Relaxed structures from a DFT study of interstitial C in MgZn3Se4 (P-43m)

They can include metastable forms and reference structures, such as a clean host or a free molecule. Learned potentials proposed many of the starting structures, and made any amorphous part.

A periodic cell (CMg12Se48Zn36, charge +1, atomic moments summing to 0.5 μB), relaxed in r2SCAN:
97
Lattice="5.7376 11.4751 5.7376 5.7376 5.7376 -11.4751 -5.7376 11.4751 -5.7376" pbc="T T T"
Zn -0.002 14.369 -14.334
Se 1.82 21.327 -13.125
Se 4.237 12.929 -12.899
Se 1.465 15.782 -12.937
Zn 2.867 14.37 -11.459
Mg -0.038 17.255 -11.506
Mg 5.725 11.46 -11.429
Zn 3.051 19.949 -11.422
Mg 5.791 5.888 -11.313
Se 3.933 10.16 -10.13
Se 1.382 13.037 -10.027
Se 4.309 15.729 -10.009
Se -1.507 15.786 -10.026
Se 1.484 18.673 -10.049
Se 4.287 21.495 -10.016
Se 7.201 24.442 -9.989
Zn 4.786 8.604 -8.599
C 6.705 8.603 -8.588
Zn -2.872 11.523 -8.589
Zn 2.699 11.604 -8.574
Zn 5.769 14.321 -8.609
Zn -0.03 14.439 -8.611
Zn 2.891 17.201 -8.64
Zn 0.02 20.078 -8.635
Zn 5.726 20.061 -8.632
Zn 2.856 22.955 -8.629
Zn 8.592 22.951 -8.602
Se 7.124 21.507 -7.257
Se 1.4 10.036 -7.192
Se 4.304 12.891 -7.234
Se -1.442 12.981 -7.219
Se 1.519 15.743 -7.223
Se 7.219 15.74 -7.203
Se 4.25 18.692 -7.231
Se 1.472 21.488 -7.23
Se 4.24 24.441 -7.231
Se 3.898 7.06 -7.077
Se 10.021 18.707 -7.128
Mg 5.812 11.333 -5.889
Zn 2.9 14.31 -5.761
Zn -2.697 14.5 -5.807
Mg 5.689 17.187 -5.779
Mg 0.147 17.299 -5.769
Zn 8.439 20.059 -5.818
Zn -2.88 8.62 -5.719
Mg -0.028 11.504 -5.713
Zn 8.634 14.372 -5.735
Zn 2.896 20.125 -5.746
Mg 5.702 22.983 -5.75
Zn 2.69 8.641 -5.629
Se 7.209 12.875 -4.376
Se -1.444 9.987 -4.254
Se 4.301 9.976 -4.342
Se 1.51 12.919 -4.289
Se 4.259 15.721 -4.285
Se -1.276 15.8 -4.311
Se 7.117 18.667 -4.288
Se 4.259 21.526 -4.256
Se 1.377 7.176 -4.203
Se 10.009 15.797 -4.248
Se 1.522 18.764 -4.227
Se -3.926 13.129 -4.094
Zn -2.645 17.317 -2.983
Zn -0.018 2.872 -2.852
Zn 2.906 11.44 -2.902
Zn 5.705 14.244 -2.942
Zn 0.103 14.341 -2.873
Zn 8.412 17.098 -2.908
Zn 2.898 17.23 -2.872
Zn 5.694 20.093 -2.866
Zn 2.854 5.753 -2.848
Zn -0.039 8.582 -2.804
Zn 0.061 20.171 -2.817
Zn -2.701 11.401 -2.736
Se 4.312 7.203 -1.482
Se 1.528 9.962 -1.489
Se 4.266 12.9 -1.48
Se 7.099 15.638 -1.482
Se 1.515 15.754 -1.459
Se 1.458 4.274 -1.439
Se -1.283 12.889 -1.427
Se -1.396 18.731 -1.446
Se 4.26 18.696 -1.447
Se 1.476 21.601 -1.362
Zn 2.929 8.601 -0.001
Mg 5.752 11.467 -0.002
Zn 2.892 14.325 -0.002
Zn 8.579 14.338 0.001
Mg 0.04 17.213 0.003
Mg 5.711 17.185 -0.007
Mg 0.141 11.407 0.054
Se 1.512 7.191 1.463
Se 4.302 10.014 1.49
Se 1.528 12.939 1.511
Se 7.188 12.956 1.485
Se 4.257 15.74 1.489
Zn 2.921 11.471 2.915

A periodic cell (CMg12Se48Zn36, charge +3, atomic moments summing to 0.6 μB), relaxed in r2SCAN:
97
Lattice="5.7376 11.4751 5.7376 5.7376 5.7376 -11.4751 -5.7376 11.4751 -5.7376" pbc="T T T"
Se 1.276 18.676 -15.762
Zn 0.222 14.346 -14.272
Se 4.176 18.699 -13.029
Se 4.271 12.965 -12.936
Se 1.504 15.786 -12.854
Mg 5.727 11.526 -11.451
Zn -2.813 14.375 -11.489
Zn 2.862 20.067 -11.453
Zn 2.901 14.329 -11.424
Mg -0.005 17.251 -11.418
Mg 5.771 22.926 -11.438
Zn 2.869 8.661 -11.332
C 5.513 6.362 -10.866
Se 4.277 10.079 -9.955
Se 1.451 12.943 -10.018
Se 7.225 12.977 -9.983
Se -1.467 15.759 -9.987
Se 4.283 15.771 -9.993
Se 1.48 18.701 -9.97
Se 4.299 21.455 -10.01
Zn 2.881 5.886 -8.568
Zn -0.017 8.641 -8.559
Zn 2.822 11.509 -8.582
Zn -0.012 14.33 -8.614
Zn 5.66 14.297 -8.639
Zn 2.841 17.197 -8.59
Zn 0.033 20.111 -8.579
Zn 5.74 20.083 -8.554
Zn 2.95 22.913 -8.578
Zn 5.672 8.73 -8.486
Se 4.324 24.489 -7.278
Se 1.465 10.025 -7.183
Se 7.239 10.054 -7.17
Se -1.49 12.912 -7.217
Se 4.265 12.946 -7.181
Se 1.461 15.708 -7.216
Se 7.243 15.757 -7.184
Se 4.296 18.651 -7.221
Se 7.281 21.429 -7.2
Se 1.503 21.508 -7.179
Se 4.277 7.266 -7.136
Se 10.374 18.595 -6.689
Zn 8.271 13.887 -6.039
Zn -2.886 14.331 -5.843
Mg -0.057 17.123 -5.775
Zn 2.938 20.097 -5.773
Mg 5.763 22.948 -5.784
Zn 2.835 8.637 -5.686
Mg 5.682 11.443 -5.708
Mg -0.004 11.488 -5.726
Zn 2.846 14.335 -5.728
Mg 5.725 17.249 -5.683
Se 10.383 16.273 -4.381
Se 1.579 18.529 -4.413
Se 1.446 7.207 -4.261
Se -1.491 9.998 -4.3
Se 1.472 12.938 -4.257
Se -1.522 15.664 -4.278
Se 4.292 15.715 -4.281
Se 4.289 21.49 -4.284
Se 4.261 9.996 -4.223
Se 7.203 12.894 -4.219
Se 7.184 18.716 -4.24
Zn 0.346 19.936 -3.01
Zn 2.906 5.806 -2.888
Zn -0.009 8.616 -2.873
Zn -2.89 11.381 -2.892
Zn 2.87 11.48 -2.863
Zn 0.016 14.327 -2.869
Zn 5.744 14.392 -2.852
Zn 2.87 22.925 -2.895
Zn 0.214 2.908 -2.825
Zn -2.808 5.723 -2.848
Zn 2.931 17.171 -2.847
Se 4.298 7.234 -1.451
Se 1.465 10.021 -1.459
Se 4.3 12.948 -1.48
Se 1.479 15.74 -1.466
Se 7.288 15.761 -1.522
Se -1.37 18.702 -1.527
Se 1.438 21.462 -1.494
Se 1.51 4.369 -1.434
Se 4.288 18.654 -1.448
Mg -0.095 11.492 -0.094
Zn 2.847 8.579 -0.041
Mg 5.769 11.519 -0.003
Zn 2.939 14.364 -0.03
Mg 5.762 17.153 0.021
Zn 2.869 20.061 -0.025
Se 1.413 12.98 1.382
Se 4.354 9.973 1.522
Se 7.253 12.951 1.456
Se 1.511 18.665 1.468
Se 4.318 15.648 1.556
Zn 2.471 11.167 2.396
Zn 2.854 5.695 2.802
Mg 4.578 10.208 4.429

A periodic cell (CMg6Se24Zn18, charge +4), relaxed in r2SCAN with forces of up to 0.10 eV/Å left:
49
Lattice="-5.7376 -5.7376 5.7376 -5.7376 5.7376 5.7376 -5.7376 0 -11.4751" pbc="T T T"
Se -6.688 -0.836 -10.144
Zn -8.528 0.257 -8.567
Se -9.85 -1.302 -7.251
Se -7.188 1.608 -7.144
Zn -8.532 -2.764 -5.842
Mg -5.841 0.032 -5.704
Mg -11.407 0.058 -5.712
Zn -8.648 2.971 -5.687
C -11.626 -5.031 -5.13
Se -10.137 -4.239 -4.317
Se -12.898 -1.389 -4.26
Se -7.229 -1.505 -4.227
Se -9.955 1.5 -4.246
Zn -3.299 -0.294 -3.341
Zn -14.326 -0.015 -2.84
Zn -8.574 0.016 -2.846
Zn -5.775 2.911 -2.793
Zn -11.552 -2.658 -2.71
Zn -11.171 2.75 -2.629
Se -7.24 -4.279 -1.487
Se -4.229 -1.487 -1.454
Se -12.943 1.521 -1.513
Se -9.945 -1.434 -1.422
Se -7.182 1.46 -1.433
Se -9.964 4.308 -1.296
Zn -8.578 -2.891 -0.001
Mg -5.828 -0.085 0.029
Mg -11.486 0.029 0.004
Zn -8.576 2.781 0.054
Se -4.181 1.374 1.307
Se -10.082 -4.192 1.455
Se -12.947 -1.425 1.493
Se -9.985 1.439 1.502
Se -7.187 -1.581 1.572
Se -7.146 4.229 1.571
Zn -8.588 -0.031 2.847
Zn -11.509 2.786 2.824
Zn -5.408 2.758 2.761
Zn -5.483 -2.706 2.871
Zn -14.335 -0.114 2.953
Se -7.109 1.524 4.227
Se -9.949 -1.47 4.295
Mg -6.964 4.471 4.416
Se -6.705 -4.314 4.784
Zn -8.973 2.383 5.434
Mg -11.53 -0.035 5.712
Zn -8.603 -2.739 5.847
Se -10.052 1.4 7.253
Se -10.037 -1.451 9.989

A periodic cell (CMg6Se24Zn18, atomic moments summing to 1.2 μB), relaxed in r2SCAN with forces of up to 0.10 eV/Å left:
49
Lattice="-5.7376 -5.7376 5.7376 -5.7376 5.7376 5.7376 -5.7376 0 -11.4751" pbc="T T T"
Se -7.214 -1.464 -9.945
Se -7.212 1.429 -7.203
Se -10.003 4.224 -7.179
Zn -8.675 -2.906 -5.796
Mg -5.774 -0.062 -5.746
Zn -8.619 2.791 -5.732
Mg -11.477 5.685 -5.714
Se -10.013 -4.308 -4.276
Se -7.305 -1.48 -4.301
Se -10.041 1.422 -4.264
Se -12.845 -1.5 -4.222
Se -4.319 1.359 -4.244
Zn -5.883 -2.849 -2.871
Zn -11.505 2.813 -2.858
Zn -11.401 -2.915 -2.803
Zn -14.29 -0.095 -2.828
Zn -2.925 -0.079 -2.819
Zn -8.656 -0.043 -2.842
Se -7.242 1.53 -1.545
Se -10.03 4.231 -1.484
Se -9.905 -1.567 -1.366
Se -4.339 -1.541 -1.427
Se -12.938 1.416 -1.446
Mg -5.559 0.254 -0.177
Mg -11.432 -0.047 -0.006
Zn -8.622 2.865 0.003
Zn -8.472 -3.12 0.081
C -7.093 -2.415 1.342
Se -12.953 -1.502 1.407
Se -7.217 -0.603 1.542
Se -4.187 1.549 1.495
Se -10.113 1.554 1.477
Se -7.231 4.246 1.487
Zn -5.824 -3.126 2.718
Zn -11.485 -2.865 2.791
Zn -14.373 -0.088 2.808
Zn -2.911 -0.037 2.906
Zn -5.746 2.868 2.878
Zn -8.864 0.272 3.128
Se -4.369 -1.573 4.163
Se -12.936 1.312 4.193
Se -7.24 -4.367 4.309
Se -9.989 -1.529 4.265
Se -7.212 1.563 4.38
Mg -11.47 -0.07 5.737
Mg -5.726 -0.049 5.695
Zn -8.497 -2.845 5.766
Zn -8.63 2.901 5.849
Se -9.92 1.315 7.195

A periodic cell (CMg6Se24Zn18, charge +1, atomic moments summing to 0.6 μB), relaxed in r2SCAN with forces of up to 0.11 eV/Å left:
49
Lattice="-5.7376 -5.7376 5.7376 -5.7376 5.7376 5.7376 -5.7376 0 -11.4751" pbc="T T T"
Mg -5.783 0.011 -11.408
Se -7.257 -1.423 -9.948
Se -10.021 -1.399 -7.168
Se -7.241 1.528 -7.187
Zn -8.627 -2.827 -5.696
Mg -5.827 0.016 -5.726
Zn -8.658 2.901 -5.732
Se -10.052 -4.218 -4.261
Se -10.059 1.526 -4.254
Se -7.269 -1.418 -4.23
Se -4.352 1.479 -4.239
Zn -11.529 -2.832 -2.874
Zn -2.889 0.007 -2.871
Zn -8.638 0.082 -2.876
Zn -5.785 -2.753 -2.82
Zn -14.3 -0.012 -2.809
Zn -11.516 2.904 -2.841
Se -10.07 -1.393 -1.48
Se -7.274 1.578 -1.473
Se -10.069 4.342 -1.476
Se -15.77 -1.397 -1.43
Se -4.338 -1.346 -1.408
Se -12.973 1.522 -1.434
Zn -8.975 -3.174 -0.325
Mg -11.51 0.072 0.045
Zn -8.667 2.974 -0.002
Mg -5.817 0.21 0.055
Se -6.909 -2.185 1.148
Se -12.978 -1.439 1.442
Se -10.089 1.62 1.475
Se -4.28 1.57 1.512
Se -7.224 4.32 1.472
C -7.329 -0.533 1.573
Zn -14.408 -0.018 2.799
Zn -11.516 -2.769 2.881
Zn -2.882 0.074 2.878
Zn -8.612 0.264 2.863
Zn -5.752 2.962 2.902
Zn -5.441 -3.182 3.213
Se -9.96 -1.381 4.196
Se -12.968 1.426 4.197
Se -7.264 -4.263 4.331
Se -7.228 1.623 4.338
Zn -8.649 -2.77 5.749
Mg -11.475 -0.009 5.717
Mg -5.794 0.075 5.754
Zn -8.663 2.986 5.78
Se -7.219 -1.429 7.208
Se -9.955 1.424 7.213

A periodic cell (CMg6Se24Zn18, charge +1, atomic moments summing to 0.7 μB), relaxed in r2SCAN with forces of up to 0.19 eV/Å left:
49
Lattice="-5.7376 -5.7376 5.7376 -5.7376 5.7376 5.7376 -5.7376 0 -11.4751" pbc="T T T"
Zn -8.555 -0.108 -8.559
Se -7.16 1.439 -7.243
Se -9.988 -1.469 -7.14
Mg -5.697 -0.018 -5.778
Zn -8.592 2.807 -5.791
Mg -11.433 5.692 -5.761
Zn -8.571 -2.891 -5.731
Se -9.992 -4.284 -4.304
Se -7.178 -1.453 -4.309
Se -9.999 1.458 -4.306
Se -12.859 -1.489 -4.179
Zn -8.533 0.052 -2.916
Zn -11.465 2.85 -2.915
Zn -11.355 -2.899 -2.811
Zn -14.364 -0.036 -2.839
Zn -2.91 -0.042 -2.846
Se -7.068 1.56 -1.584
Se -4.277 -1.502 -1.474
Se -9.921 -1.425 -1.493
Se -12.958 1.477 -1.52
Se -9.99 4.267 -1.542
Zn -8.543 -2.876 -0.105
Mg -11.475 0.019 -0.091
Mg -5.741 0.017 -0.065
Zn -8.537 2.89 -0.146
Se -12.947 -1.46 1.347
Se -9.999 1.538 1.309
Se -9.909 -4.297 1.383
Se -7.172 -1.497 1.414
Se -7.234 4.226 1.492
Se -4.286 1.341 1.56
Zn -8.742 -0.052 2.63
Zn -11.345 -2.773 2.651
Zn -14.341 -0.048 2.782
Zn -11.424 2.893 2.777
Zn -5.712 -2.787 2.932
Zn -5.775 2.804 2.904
C -10.058 -1.4 3.431
Se -12.916 1.463 4.13
Se -7.3 1.362 4.192
Se -4.276 4.204 4.24
Se -7.189 -4.293 4.258
Se -9.86 -1.369 5.189
Mg -5.768 0.011 5.719
Zn -8.582 2.83 5.692
Mg -11.804 0.346 6.038
Zn -8.269 -3.268 6.138
Se -7.195 4.239 7.162
Se -9.989 1.536 7.279

A periodic cell (CMg6Se24Zn18, charge +3, atomic moments summing to 0.6 μB), relaxed in r2SCAN with forces of up to 0.10 eV/Å left:
49
Lattice="-5.7376 -5.7376 5.7376 -5.7376 5.7376 5.7376 -5.7376 0 -11.4751" pbc="T T T"
Se -9.928 -1.504 -7.271
Se -7.202 1.451 -7.219
Zn -8.311 3.212 -6.086
Mg -5.717 0.065 -5.671
Zn -8.889 -2.481 -5.367
Se -9.993 -4.261 -4.254
Se -7.153 -1.415 -4.19
Se -12.679 -1.175 -3.983
Se -10.302 1.207 -3.966
C -11.897 0.417 -3.283
Zn -2.885 -0.041 -2.856
Zn -5.748 2.86 -2.901
Zn -11.43 3.238 -2.834
Zn -11.313 -2.927 -2.699
Zn -8.513 -0.1 -2.641
Se -12.748 1.255 -1.788
Se -7.179 -4.242 -1.454
Se -4.264 -1.44 -1.423
Se -7.189 1.518 -1.444
Se -9.952 4.367 -1.395
Se -9.927 -1.54 -1.303
Mg -5.732 0.03 0.026
Zn -8.602 2.861 0.024
Zn -8.509 -2.927 0.115
Mg -11.414 -0.049 0.099
Se -1.491 -1.443 1.431
Se -9.981 -4.261 1.525
Se -13.011 -1.466 1.494
Se -7.173 -1.429 1.497
Se -10.028 1.515 1.471
Se -4.236 1.54 1.482
Se -7.234 4.286 1.462
Zn -5.766 -2.859 2.836
Zn -8.622 0.016 2.801
Zn -2.844 0.03 2.805
Zn -5.831 2.859 2.797
Zn -14.31 0.071 2.924
Zn -11.429 2.868 2.94
Se -7.183 -4.259 4.244
Se -10.058 -1.403 4.201
Se -7.256 1.49 4.216
Se -4.406 4.24 4.296
Zn -8.94 -3.126 5.354
Mg -5.731 0.014 5.465
Mg -11.517 -0.012 5.733
Zn -8.608 2.868 5.704
Mg -5.779 -5.671 5.773
Se -10.06 1.516 7.143
Zn -8.985 0.012 8.609

A periodic cell (CMg6Se24Zn18, atomic moments summing to 1.1 μB), relaxed in r2SCAN:
49
Lattice="-5.7376 -5.7376 5.7376 -5.7376 5.7376 5.7376 -5.7376 0 -11.4751" pbc="T T T"
Se -7.392 1.473 -7.077
Zn -8.409 -2.705 -5.883
Mg -5.753 0.08 -5.751
Zn -8.729 2.926 -5.665
Se -9.34 -4.55 -4.517
Se -7.173 -1.402 -4.245
Se -10.053 1.459 -4.237
C -11.074 -4.148 -4.104
Zn -5.74 -2.866 -2.858
Zn -2.875 -0.019 -2.856
Zn -11.471 2.906 -2.893
Zn -11.82 -2.858 -2.84
Zn -8.671 -0.014 -2.845
Zn -5.712 2.777 -2.833
Se -10.084 -1.558 -1.542
Se -12.874 1.473 -1.514
Se -7.17 -4.247 -1.4
Se -4.293 -1.46 -1.446
Se -7.254 1.452 -1.448
Se -10.024 4.3 -1.447
Zn -8.658 -2.844 -0.003
Mg -11.452 -0.045 -0.017
Mg -5.772 0.008 0.022
Zn -8.636 2.873 0.018
Mg -0.166 0.106 0.121
Se -9.981 -4.288 1.471
Se -12.853 -1.572 1.478
Se -1.56 -1.476 1.533
Se -7.263 -1.439 1.475
Se -10.04 1.465 1.469
Se -4.321 1.484 1.497
Se -7.228 4.255 1.486
Zn -5.815 -2.845 2.884
Zn -8.651 0.008 2.896
Zn -2.951 0.012 2.919
Zn -5.756 2.885 2.916
Zn -14.104 -0.182 3.039
Se -7.284 -4.231 4.268
Se -10.063 -1.47 4.284
Se -4.341 -1.47 4.324
Se -7.241 1.469 4.289
Se -4.402 4.338 4.369
Zn -8.662 -2.844 5.763
Mg -11.469 0 5.803
Mg -5.812 0.002 5.8
Zn -8.634 2.865 5.758
Se -7.399 -1.348 7.245
Se -10.062 1.523 7.256
Zn -8.741 0.062 8.701

A periodic cell (CMg6Se24Zn18, charge +4), relaxed in HSE06 with forces of up to 0.16 eV/Å left:
49
Lattice="-5.7376 -5.7376 5.7376 -5.7376 5.7376 5.7376 -5.7376 0 -11.4751" pbc="T T T"
Se -6.676 -0.84 -10.167
Zn -8.528 0.252 -8.561
Se -9.867 -1.299 -7.245
Se -7.181 1.593 -7.13
Zn -8.532 -2.763 -5.85
Mg -5.839 0.026 -5.695
Mg -11.406 0.067 -5.711
Zn -8.655 2.97 -5.692
C -11.62 -5.034 -5.138
Se -10.136 -4.257 -4.325
Se -12.886 -1.383 -4.272
Se -7.237 -1.5 -4.226
Se -9.958 1.502 -4.25
Zn -3.288 -0.276 -3.323
Zn -14.33 -0.029 -2.834
Zn -8.58 0.026 -2.845
Zn -5.777 2.921 -2.793
Zn -11.554 -2.664 -2.71
Zn -11.18 2.756 -2.633
Se -7.236 -4.282 -1.482
Se -12.943 1.507 -1.513
Se -4.239 -1.479 -1.442
Se -9.953 -1.422 -1.42
Se -7.184 1.467 -1.432
Se -9.966 4.315 -1.287
Zn -8.583 -2.887 -0.007
Mg -5.842 -0.086 0.022
Mg -11.484 0.033 0.01
Zn -8.57 2.789 0.062
Se -4.174 1.348 1.287
Se -10.09 -4.184 1.45
Se -12.944 -1.427 1.48
Se -9.98 1.44 1.502
Se -7.196 -1.573 1.571
Se -7.132 4.235 1.58
Zn -5.38 2.76 2.746
Zn -11.511 2.789 2.822
Zn -5.49 -2.706 2.858
Zn -8.585 -0.021 2.854
Zn -14.324 -0.119 2.956
Se -7.089 1.538 4.223
Se -9.949 -1.462 4.301
Se -4.33 4.307 4.277
Mg -6.959 4.448 4.415
Se -6.705 -4.351 4.782
Zn -8.972 2.38 5.434
Mg -11.533 -0.035 5.712
Zn -8.602 -2.74 5.846
Se -10.057 1.384 7.258

A periodic cell (CMg6Se24Zn18, charge +3, net moment 1 μB), relaxed in HSE06 with forces of up to 0.10 eV/Å left:
49
Lattice="-5.7376 -5.7376 5.7376 -5.7376 5.7376 5.7376 -5.7376 0 -11.4751" pbc="T T T"
Se -6.738 -0.903 -10.148
Zn -8.478 0.15 -8.619
Se -9.88 -1.318 -7.228
Se -7.187 1.577 -7.163
Zn -8.58 -2.826 -5.824
Mg -5.845 0.024 -5.715
Mg -11.407 0.053 -5.695
Zn -8.623 2.943 -5.711
C -11.63 -5.071 -5.138
Se -10.143 -4.237 -4.294
Se -12.886 -1.401 -4.259
Se -9.95 1.508 -4.25
Se -7.248 -1.505 -4.237
Zn -3.268 -0.263 -3.297
Zn -11.479 -2.725 -2.757
Zn -14.302 -0.017 -2.841
Zn -8.586 0.023 -2.838
Zn -11.24 2.902 -2.775
Se -12.919 1.564 -1.555
Se -7.243 -4.284 -1.484
Se -4.254 -1.469 -1.435
Se -9.958 -1.409 -1.4
Se -7.176 1.467 -1.426
Se -9.958 4.333 -1.321
Zn -8.577 -2.869 0.004
Mg -11.496 0.071 -0.016
Zn -8.584 2.803 0.042
Mg -5.835 -0.075 0.059
Se -4.177 1.359 1.318
Se -10.091 -4.191 1.45
Se -12.931 -1.417 1.469
Se -9.983 1.449 1.504
Se -7.18 -1.586 1.602
Se -7.132 4.235 1.579
Zn -11.521 2.803 2.831
Zn -5.373 2.762 2.773
Zn -11.509 -2.799 2.946
Zn -14.361 -0.067 2.884
Zn -8.593 -0.029 2.86
Zn -5.548 -2.795 2.98
Se -7.095 1.533 4.232
Se -9.951 -1.463 4.323
Mg -6.907 4.483 4.442
Se -6.78 -4.351 4.782
Zn -8.944 2.423 5.468
Mg -11.523 -0.02 5.724
Zn -8.543 -2.802 5.808
Se -10.051 1.404 7.269
Se -10.043 -1.417 10.021

A periodic cell (CMg6Se24Zn18, charge +2), relaxed in HSE06 with forces of up to 0.25 eV/Å left:
49
Lattice="-5.7376 -5.7376 5.7376 -5.7376 5.7376 5.7376 -5.7376 0 -11.4751" pbc="T T T"
Se -7.24 -1.426 -9.938
Se -10.101 -1.536 -7.099
Se -7.543 1.329 -7.045
Zn -8.371 -2.695 -5.86
Mg -5.641 0.095 -5.856
Zn -8.834 2.902 -5.656
Mg -11.546 -5.597 -5.571
Se -7.009 -1.427 -4.342
Se -10.104 1.414 -4.2
Se -9.726 -4.078 -4.044
Zn -8.36 0.14 -3.099
Zn -12.461 -2.857 -2.86
C -10.523 -2.874 -2.866
Zn -2.854 -0.026 -2.857
Zn -11.516 2.889 -2.841
Se -9.683 -1.694 -1.692
Se -4.255 -1.477 -1.48
Se -12.931 1.409 -1.462
Se -7.177 1.485 -1.497
Se -9.967 4.286 -1.526
Mg -11.406 -0.121 -0.137
Mg -5.734 -0.016 -0.035
Zn -8.594 2.878 -0.02
Zn -8.32 -3.075 0.133
Se -12.922 -1.511 1.349
Se -9.986 1.386 1.34
Se -9.958 -4.27 1.44
Se -7.194 -1.43 1.478
Se -4.38 1.474 1.505
Se -7.216 4.267 1.46
Zn -11.463 -2.878 2.798
Zn -11.333 2.831 2.802
Zn -5.823 -2.877 2.916
Zn -3.085 -0.096 2.864
Zn -8.621 0.02 2.863
Zn -5.815 2.894 2.929
Zn -14.041 -0.154 3.012
Se -10.068 -1.459 4.183
Se -7.261 -4.265 4.325
Se -12.746 1.432 4.262
Se -7.246 1.459 4.303
Se -4.416 4.375 4.391
Zn -8.808 -2.922 5.657
Mg -11.387 -0.059 5.81
Mg -5.83 -0.025 5.785
Zn -8.6 2.9 5.753
Se -7.598 -1.315 7.1
Se -10.078 1.567 7.221
Zn -8.824 0.117 8.687

A periodic cell (CMg6Se24Zn18, charge +1, net moment 1 μB), relaxed in HSE06 with forces of up to 0.18 eV/Å left:
49
Lattice="-5.7376 -5.7376 5.7376 -5.7376 5.7376 5.7376 -5.7376 0 -11.4751" pbc="T T T"
Se -7.239 -1.417 -9.937
Se -10.098 -1.557 -7.094
Se -7.562 1.329 -7.062
Mg -5.65 0.109 -5.877
Zn -8.423 -2.779 -5.788
Zn -8.818 2.893 -5.652
Mg -11.498 -5.569 -5.53
Se -7.016 -1.414 -4.359
Se -10.094 1.42 -4.192
Se -9.693 -4.104 -4.079
Zn -8.416 0.069 -3.024
Zn -12.428 -2.854 -2.858
C -10.511 -2.876 -2.854
Zn -2.858 -0.024 -2.859
Zn -11.508 2.89 -2.834
Se -9.644 -1.653 -1.661
Se -4.261 -1.482 -1.485
Se -12.916 1.407 -1.467
Se -7.166 1.494 -1.509
Se -9.951 4.293 -1.531
Mg -11.368 -0.148 -0.17
Mg -5.748 -0.016 -0.036
Zn -8.589 2.877 -0.033
Zn -8.385 -2.989 0.06
Se -12.904 -1.514 1.336
Se -9.986 1.391 1.339
Se -9.942 -4.27 1.427
Se -7.191 -1.435 1.491
Se -4.38 1.467 1.504
Se -7.209 4.265 1.466
Zn -11.46 -2.885 2.775
Zn -11.377 2.834 2.789
Zn -5.833 -2.872 2.933
Zn -14.105 -0.09 2.922
Zn -3.094 -0.108 2.878
Zn -8.615 0.026 2.861
Zn -5.804 2.897 2.941
Se -10.067 -1.461 4.175
Se -7.257 -4.279 4.346
Se -12.765 1.428 4.262
Se -7.234 1.458 4.316
Se -4.409 4.38 4.4
Zn -8.81 -2.918 5.657
Mg -11.394 -0.045 5.794
Mg -5.816 -0.045 5.812
Zn -8.601 2.902 5.76
Se -7.612 -1.324 7.101
Se -10.081 1.571 7.235
Zn -8.808 0.115 8.691

A periodic cell (CMg6Se24Zn18, net moment 2 μB), relaxed in HSE06 with forces of up to 0.14 eV/Å left:
49
Lattice="-5.7376 -5.7376 5.7376 -5.7376 5.7376 5.7376 -5.7376 0 -11.4751" pbc="T T T"
Mg -5.773 0 -11.425
Se -7.258 -1.406 -9.943
Se -7.238 1.51 -7.192
Zn -8.646 -2.829 -5.724
Mg -5.817 0.001 -5.734
Zn -8.648 2.885 -5.73
Se -10.037 -4.24 -4.269
Se -12.917 -1.452 -4.265
Se -10.066 1.508 -4.257
Se -7.3 -1.398 -4.245
Se -4.352 1.434 -4.25
Zn -11.484 -2.843 -2.847
Zn -5.835 -2.732 -2.802
Zn -14.285 -0.022 -2.83
Zn -2.919 -0.005 -2.841
Zn -8.654 0.083 -2.845
Zn -11.522 2.903 -2.842
Se -7.254 1.584 -1.492
Se -10.057 4.33 -1.478
Se -15.754 -1.413 -1.438
Se -10.033 -1.423 -1.434
Se -4.384 -1.339 -1.377
Se -12.956 1.499 -1.426
Zn -8.789 -3.101 -0.182
Zn -8.659 2.947 0.004
Mg -11.469 0.068 0.055
Mg -5.871 0.187 0.099
Se -6.943 -2.141 1.185
Se -12.951 -1.458 1.424
Se -4.276 1.583 1.488
Se -10.139 1.672 1.486
Se -7.229 4.33 1.466
C -7.373 -0.417 1.58
Zn -14.38 -0.031 2.791
Zn -11.475 -2.792 2.866
Zn -2.919 0.076 2.88
Zn -8.637 0.334 2.877
Zn -5.767 2.946 2.895
Zn -5.57 -3.095 3.031
Se -9.945 -1.379 4.188
Se -12.96 1.383 4.18
Se -7.25 -4.295 4.327
Se -4.319 -1.42 4.281
Se -7.238 1.655 4.38
Zn -8.62 -2.786 5.724
Mg -11.461 -0.017 5.702
Mg -5.8 0.067 5.729
Zn -8.695 2.994 5.804
Se -9.938 1.378 7.202

A periodic cell (CMg6Se24Zn18, charge -1, net moment 1 μB), relaxed in HSE06 with forces of up to 0.13 eV/Å left:
49
Lattice="-5.7376 -5.7376 5.7376 -5.7376 5.7376 5.7376 -5.7376 0 -11.4751" pbc="T T T"
Se -7.109 -1.316 -10.102
Se -7.123 1.55 -7.281
Zn -9.018 -2.638 -5.833
Zn -8.569 2.894 -5.76
Mg -11.313 -5.414 -5.662
Mg -5.841 0.027 -5.694
C -10.239 -3.65 -4.626
Se -7.338 -1.447 -4.28
Se -4.231 1.392 -4.258
Se -10.007 1.513 -4.279
Zn -11.33 -2.913 -3.15
Zn -5.868 -2.857 -2.885
Zn -11.518 2.91 -2.919
Zn -8.685 -0.005 -2.814
Zn -2.831 -0.023 -2.833
Zn -14.35 0.083 -2.836
Zn -5.639 2.702 -2.766
Se -10.168 -1.415 -1.453
Se -4.328 -1.447 -1.482
Se -13.051 1.66 -1.492
Se -15.758 -1.4 -1.443
Se -7.248 1.434 -1.392
Se -7.216 -4.253 -1.34
Se -10.107 4.136 -1.259
Zn -8.742 -2.805 -0.02
Mg -5.746 0.001 0.043
Mg -11.749 0.062 0.026
Zn -8.648 2.77 0.142
Se -14.792 0.623 1.294
Se -7.308 -1.422 1.445
Se -4.261 1.55 1.4
Se -10.142 1.418 1.521
Se -7.197 4.259 1.479
Se -12.8 -1.684 1.576
Zn -5.791 -2.779 2.82
Zn -2.779 0.141 2.766
Zn -8.669 0.028 2.899
Zn -5.682 2.912 2.886
Zn -14.152 -0.392 3.313
Se -4.373 -1.183 4.048
Se -7.246 1.546 4.24
Se -7.202 -4.204 4.253
Se -10.043 -1.446 4.303
Zn -8.562 -2.763 5.735
Mg -5.782 0.097 5.726
Zn -8.585 2.982 5.729
Mg -11.444 0.046 5.821
Se -7.228 -1.35 7.21
Se -9.994 1.577 7.212
